Simulation summary

We ran PBEsol ΔSCF on r²SCAN+rVV10 geometries on an N atom (bonded to 2 C and Zr; accepting an H bond from O) of intact adsorbed ZrCp(NMe2)3 on amorphous InGaZnO₄ with a surface OH density of 6.9 nm⁻² (coverage 0.86 per nm²) (remark: its lab check passed, but had no case like this; one small patch, and a learned potential made the glass; the surface is metastable, as it has a lower form; at best metastable, as a reacted form is lower) and found that its N 1s core ionization energy (relative to the vacuum level of the surface with no adsorbate, calibrated using one experimental peak) is 402.73 eV.